1. Be2LaO5Y in Cc: DFT-PBEsol (remark: doubtful) CBM effective mass 2.03 m₀
2. Ag2CsKO2 in Immm: DFT (LDA) CBM effective mass 0.49 m₀
3. YNbO4 in P21: DFT-PBEsol CBM effective mass 1.46 m₀
4. Hg2PbSe6Zn3 in Cm: DFT-PBE CBM effective mass 0.26 m₀
5. Al3As5In2 in R3m: DFT (LDA) CBM effective mass 0.05 m₀
6. CdMgO8Si2Zn2 in C2: DFT-PBEsol CBM effective mass 0.34 m₀
7. HfSnSe4 in C2/m, sheet, 1 layer: PBE+D3(BJ) CBM effective mass 0.48 m₀
8. InN4ScY2 in Cm: DFT-PBE CBM effective mass 0.38 m₀
9. GaIn5Te6, 2D form: DFT-r2SCAN CBM effective mass 0.18 m₀
10. Ge3MgO4 in P21/m: DFT-PBEsol CBM effective mass 0.44 m₀
11. AlIn7O12 in P1: DFT-PBEsol CBM effective mass 0.16 m₀
12. MoO6W in Pm: rev-vdW-DF2 (remark: doubtful) CBM effective mass 0.75 m₀
13. Al5Sb2PAs2 in Cm: DFT-PBEsol CBM effective mass 0.33 m₀
14. Br5IMg2Pb in Pm: TPSS (remark: doubtful) CBM effective mass 1.37 m₀
15. GeHfO4 in P21/c: SCAN CBM effective mass 0.43 m₀
16. WSSe in P-3m1, sheet, 3 layers: DFT-r2SCAN CBM effective mass 0.55 m₀
17. Al3As2Sb in Cmc21: DFT-r2SCAN (remark: doubtful) CBM effective mass 0.30 m₀
18. Cl2Li5P in P2/m: DFT-PBE CBM effective mass 0.43 m₀
19. TiBrCl in P4/nmm: DFT (LDA) (remark: doubtful) CBM effective mass 0.69 m₀
20. Ge3O8Sn in C2/m: mBJ CBM effective mass 0.30 m₀
21. AgCrP2Se6 in C2, 2D form, 2 layers: DFT-PBE CBM effective mass 0.60 m₀
22. germanane (GeH) in P-3m1: MS2 CBM effective mass 0.09 m₀
23. AlInLa2N12Sc8 in C2/m: rev-vdW-DF2 CBM effective mass 0.36 m₀
24. Si4C2SnGe in Pm: GFN1-xTB (tight binding) (remark: doubtful: the gap is so narrow that the bands may be inverted) CBM effective mass 0.27 m₀
25. GeHfN8Si4 in Pm: DFT-PBEsol CBM effective mass 0.57 m₀
26. Al2AsP in R3m: DFT-r2SCAN CBM effective mass 0.32 m₀
27. Ga3In3Se4Te2, 2D form: DFT-r2SCAN CBM effective mass 0.20 m₀
28. AlGa3O12Sc4 in R3: DFT-PBE CBM effective mass 0.55 m₀
29. MoS3Se3W2 in Cm: GLLB-SC (remark: doubtful) CBM effective mass 0.57 m₀
30. Bi2Sb2Se3Te3 in Cm: vdW-DF-C09 (remark: doubtful: the gap is so narrow that the bands may be inverted) CBM effective mass 0.13 m₀
31. MgZnF4 in P-421m: DFT-PBEsol CBM effective mass 0.49 m₀
32. BaO6SnSrZr in I-4: DFT (LDA) CBM effective mass 0.48 m₀